Simulation summary

- cristobalite-type BPO4 in No. 82: DD-r2SCANH computed band gap 12.11 eV
- MnKP in No. 129: HSE computed band gap 2.13 eV
- CuY2KTe4 in No. 63: HSE computed band gap 1.25 eV
- NpLaK2O6 in No. 87: HSE computed band gap 3.23 eV
- tetragonal LiNH2: HSE computed band gap 4.81 eV
- HfNaI5 in No. 12: r²SCAN computed band gap 2.35 eV
- Ag2CdSeI2 in Cmc21: HSE06+D3 computed band gap 2.13 eV
- InLu2Li in No. 225: r²SCAN computed band gap 0.00 eV
- LiHS·H2O in No. 36: HSE computed band gap 5.19 eV
- ordered K1.5Li0.5BeF4 in No. 164: DD-r2SCANH computed band gap 13.78 eV
- BiTiHf in No. 139: HSE computed band gap 0.00 eV
- GaMnAsTe in No. 115: HSE computed band gap 0.00 eV
- CoLiGe2 in No. 63: r²SCAN computed band gap 0.00 eV
- Th3K4O8 in No. 166: GGA-PBE computed band gap 3.32 eV
- NiKO2 in No. 122: r2SCAN+U computed band gap 1.83 eV
- Be2BF7 in No. 44: r²SCAN computed band gap 9.04 eV
- Cd6Bi2O9 in No. 3: r²SCAN computed band gap 1.18 eV
- PaAlO4 in No. 141: r²SCAN computed band gap 3.20 eV
- half-Heusler LaPtBi in F-43m: HSE computed band gap 0.00 eV
- FeTlCl3F in No. 6: HSE computed band gap 3.20 eV
- Y3RhTe4 in Cc, start: r²SCAN: GW (G0W0@r2SCAN) computed band gap 1.00 eV
- HgAuF4 in P-1: HSE computed band gap 2.49 eV
- CdS2O7 in No. 2: r²SCAN computed band gap 4.96 eV
- Ruddlesden-Popper HfSr2O4: GW (G0W0@r2SCAN) computed band gap 5.87 eV